In2AuPtLa [P4/nmm, tetragonal] / r2SCAN / zz component of the Pt electric-field-gradient tensor in its principal axis system 0.59 ×10²¹ V/m² / Pt quadrupolar asymmetry parameter ηQ 0.00
film of monoclinic molybdenum ditelluride (001) on gallium(III) sulfide (010) / r2SCAN+rVV10 with HSE06 band edges (remark: this method failed a lab check: a barrier's change between two metals on one substrate) / n-type barrier height 0.82 eV / p-type barrier height 2.16 eV
WO3 [P2_1/c, monoclinic], Co_i center / r2SCAN with HSE06 band edges (remark: further charges may be stable) / (0/-1) thermodynamic transition level below the conduction band edge 0.28 eV
yttrium oxyfluoride (0001) on top of silicon (111) / r2SCAN+rVV10 with HSE06 band edges (remark: this method missed its lab check) / VBO (YOF − Si) -2.18 eV / CBO (YOF − Si) 3.36 eV
VTe2 [P63/mmc] / r2SCAN+rVV10 / μ0M 0.014 T / electron spin polarisation at εF -8 %
Ga2IrSr8 [C2/m, monoclinic], 193Ir Mössbauer spectrum / r2SCAN / electric quadrupole splitting at the iridium nucleus -0.91 mm/s / zz component of the Ir electric-field-gradient tensor in its principal axis system -5.68 ×10²¹ V/m² / Ir quadrupolar asymmetry parameter ηQ 0.46
CoZrAs2 [P4/nmm, tetragonal] / r2SCAN with spin–orbit coupling / magnetocrystalline anisotropy coefficient 0.067 MJ/m³ / magnetic anisotropy energy (MAE) 0.027 meV per magnetic atom
Na2Y2O(BO3)2 [P21/c], at 300 K / r2SCAN / frequency below which phonons contribute 50% of κL in 100 nm grains 61 cm-1
Y3MnInS7 [P63] / r2SCAN with spin–orbit coupling / orbital moment of Mn for c-axis magnetisation 0.006 μ_B / mL(Mn) with spins along the a direction 0.006 μ_B
ordered CdSn0.5Si0.5As2 [I-42m, tetragonal], free carriers (electrons) / HSE06 with spin–orbit coupling / maximum power factor per unit relaxation time (PF/τ) at 300 K 3.5 ×10¹⁰ W/(m K² s) / maximum power factor per unit relaxation time (PF/τ) at 600 K 12 ×10¹⁰ W/(m K² s) / maximum power factor per unit relaxation time (PF/τ) at 900 K 26 ×10¹⁰ W/(m K² s)
Sr2CaRhO6 [P21/c] / r2SCAN with spin–orbit coupling / orbital magnetic moment of rhodium with spins along [1 0 0.57] 0.010 μ_B / orbital magnetic moment of rhodium with spins along [1 0 −0.59] 0.010 μ_B
AlGa4Au3Sr2 [P-4m2, tetragonal] / r2SCAN / K/G 3.23
P63/mmc InGaO3(11-20) on Fm-3m PbS(100) / r2SCAN+rVV10 with HSE06 band edges / CBO (InGaO3 − PbS) 0.55 eV
AmLiFr2Cl6 [Fm-3m, cubic] / r2SCAN+rVV10 / μ0M 0.24 T
AuRbSe3 [C2/c, monoclinic] / r2SCAN+rVV10 / Au quadrupolar coupling magnitude 629 MHz / highest zero-field quadrupole resonance frequency of the Au nuclei 315 MHz
K3PuO4(OH)2·2H2O [P2_1/c, monoclinic], 300 K / r2SCAN / four-phonon scattering as a percentage of all scattering of heat-carrying phonons 10 / percentage contribution of tunneling to thermal conductivity 33
Ca4CoO6 [R-3c] / r2SCAN+U / paramagnetic Curie temperature θp -3.6 K
Cu2O3H3Cl [P2_1/m, monoclinic], 300 K / r2SCAN+rVV10 / four-phonon scattering as a percentage of all scattering of heat-carrying phonons 9 / percentage contribution of tunneling to thermal conductivity 5
bismuth niobate (010) on top of silicon (110) / r2SCAN+rVV10 with HSE06 band edges (remark: this method missed its lab check) / CBO (BiNbO4 − Si) 0.01 eV
Al2GeO4F2 [Pnma], Sb on Ge's site, in the growth that favours it most / r2SCAN with HSE06 band edges / defect formation energy E^f for a mid-gap Fermi level 1.22 eV
AgScSe2 (10-12) on a Ba2PCl (0001) substrate / r2SCAN+rVV10 / interfacial work of separation 0.45 J/m²
Nb3KO8 [Cmcm, orthorhombic], K_i center, at the chemical potential limit most favorable to the defect / r2SCAN with HSE06 band edges (remark: further charges may be stable) / defect formation energy E^f for a mid-gap Fermi level -1.09 eV
NbV5Ru6 [Cmmm] / r2SCAN / energy above the convex hull 51 meV atom⁻¹
Sr2IrPd3Ga4 [P-4m2], 193Ir Mössbauer spectrum / r2SCAN / electric quadrupole splitting at the iridium nucleus 1.85 mm/s / zz component of the Ir electric-field-gradient tensor in its principal axis system 12.0 ×10²¹ V/m² / Ir quadrupolar asymmetry parameter ηQ 0.00
orthorhombic SnCaO3, Sb_Sn center, at the chemical potential limit most favorable to the defect / r2SCAN with HSE06 band edges (remark: further charges may be stable) / defect formation energy E^f for a mid-gap Fermi level -1.01 eV
AlZr3C2 MAX phase / HSE06 with spin–orbit coupling / undoped Seebeck coefficient at 300 K 4 μV K⁻¹ / undoped Seebeck coefficient at 600 K 9 μV K⁻¹ / undoped Seebeck coefficient at 900 K 13 μV K⁻¹
SnCo2La2 [C2/c, monoclinic] / r2SCAN with spin–orbit coupling / orbital magnetic moment of lanthanum with spins along [1 0 0.59] -0.009 μ_B / orbital magnetic moment of cobalt with spins along [1 0 0.59] 0.098 μ_B
Ti3Au/Ga2AsSb (001) stack / r2SCAN / energy per unit interface area -0.18 J/m²
CuFe4Ti5 [P4/mmm, tetragonal] / r2SCAN / spin wave (SW) bandwidth WSW 444 meV
Ga2Ir [Cmcm, orthorhombic] / HSE06 with spin–orbit coupling / S_undoped(900 K) with DOS scattering 6 μV K⁻¹
AuAgO2 [I4_122, tetragonal] / r2SCAN / zz component of the Au electric-field-gradient tensor in its principal axis system 19.0 ×10²¹ V/m² / Au quadrupolar asymmetry parameter ηQ 0.41 / Au quadrupolar coupling magnitude 252 MHz / highest zero-field quadrupole resonance frequency of the Au nuclei 129 MHz
Au2AgLa2 [P4/mbm, tetragonal] / r2SCAN / zz component of the Au electric-field-gradient tensor in its principal axis system 19.1 ×10²¹ V/m² / Au quadrupolar asymmetry parameter ηQ 0.07 / Au quadrupolar coupling magnitude 252 MHz / highest zero-field quadrupole resonance frequency of the Au nuclei 126 MHz